C20H17F5N2O2 [P1] / r²SCAN+rVV10 shifted to the HSE06 gap / n at 589 nm along the indicatrix axis 33° from the crystallographic c axis 1.59 / n (λ = 589 nm, E at 22° to a) 1.76 / index of refraction at 589 nm along a principal axis tilted 17° from b 1.76